Calculated properties

crystal & system & functional & remark & C_Q(¹⁷O) [MHz] \\
\hline
InGaZnO4 quenched into the amorphous state at 3 K ps⁻¹ & O atom (bonded to 3 In and 1 Zn; 3.47 Å from the defect) at interstitial H (charge +1; as a hydroxyl; nearest metals Zn at 2.5 Å, In at 2.6 Å, Ga at 2.9 Å, Zn at 2.9 Å and Zn at 3.1 Å) & HSE06 on r2SCAN geometries & such values missed their lab check; a learned potential made the glass; includes a lasting rearrangement of the glass & -3.15 \\